At the LDA (VWN) level, ordered WS0.5Se1.5 (space group No. 156) shows a mean electron mass of 0.46 m_e.